Computed values

According to GGA-PBEsol, RuPtNi2Si2Ge2 (Pm, #6) (superlattice, 1/1 stacking) has a volume of 14 Å3/atom.
According to GFN1-xTB (tight binding), CuAu-ordered GaAs0.5P0.5 (superlattice, 1/1 stacking) has a volume of 23 Å3/atom.
At the PBE+D3(BJ) level, an ultrathin sheet of gallium(II) selenide (2L, θ = 180°, Se atop Se) shows an adhesion energy between the two layers of 0.197 J m⁻².
At the PET-OMat-S+D3(BJ) (machine-learned potential) level, an ultrathin sheet of ordered In0.5Ga0.5S (2L, θ = 180°, S atop S) shows an adhesion energy between the two layers of 0.189 J m⁻².
At the LDA level, face-centered cubic tin shows a directionally averaged bare plasma frequency of 10.48 eV and an orientationally averaged ρλ figure of merit of 6.741 10⁻¹⁶ Ω m².
At the SevenNet-l3i5+D3(BJ) (machine-learned potential) level, an ultrathin sheet of Sb2SeTe2 (parallel bilayer, Te-on-Sb stacking) shows an adhesion energy between the two layers of 0.335 J m⁻².
At the HSE06@PBE level, an ultrathin sheet of bismuth trisulfide (parallel bilayer, S-on-Bi stacking) shows a theoretical E_g^dir of 1.475 eV.
At the MACE-MPA-0 (machine-learned potential) level, HfCo2Ge (P4/mmm, #123) shows a volume of 14 Å3/atom.
According to GGA-PBEsol, a sheet of TaSe2 (two layers, parallel, Se over a hollow) has a work function φ of 5.5 eV.
At the GGA-PBEsol level, Hf2Zr2CN3 (C2/m, #12) (superlattice, 2/2 stacking) shows a DOS within ~0.4 eV of E_F of 0.276 states/eV per atom.
At the MACE-MPA-0 (machine-learned potential) level, NbTiN2 (P-3m1, #164) shows an incompressibility of 332 GPa.
According to r2SCAN+rVV10, an ultrathin sheet of VPO3 (remark: doubtful: a missing or small moment may come from starting with too little spin, or none) has a CBM depth below vacuum of 5.0 eV.
At the MACE-MPA-0 (machine-learned potential) level, Zr2CSe MAX phase shows a volume of 17 Å3/atom.
According to LDA, ordered PtGe0.25Si0.75 (Pm, #6) has a DOS within ~0.4 eV of E_F of 0.250 states/eV per atom.
At the GGA-PBEsol level, Ta2NbCN2 (Amm2, #38) shows a volume of 11 Å3/atom.
According to GGA-PBE, VTaO4 (I-4m2, #119) has a magnetic moment of 0.3 Bohr magnetons per atom.